First-principles data

At the ωB97M-V/SMD//B3LYP-D4 level, the aqueous cleavage of the Si-N bond of SiF3-N(SiH3)2 (a cluster model of silicon nitride) by water (helped by ethylenediamine) (3 further explicit waters, etchant at 1 mol/L, associative path) (remark: this method missed its lab check; ωB97M-V's Si-N barriers are far below those from measured etch rates) shows a Gibbs energy barrier at 25 °C (largest rise from the reactants or any minimum reached first) of 46.9 kJ/mol and a log10 of the Eyring rate per bond in s⁻¹ (25 °C, 1 mol/L of etchant) of 4.6.